Simulation summary

* monoclinic HfO₂ [P2₁/c, monoclinic], Ni-on-Hf substitution, net charge: -2, number of unpaired electrons: 2: HSE06 shortest Ni–O interatomic distance 1.97 Å, Ni–O stretching force constant for the nearest O atom 5.8 eV/Å², d(Ni–O) for the 2nd closest O atom 2.04 Å, radial Ni–O force constant k_r (2nd closest neighbouring O atom) 3.5 eV/Å², d(Ni–O) for the 3rd nearest O atom 2.09 Å, k_stretch(Ni–O) for the 3rd nearest O 1.1 eV/Å²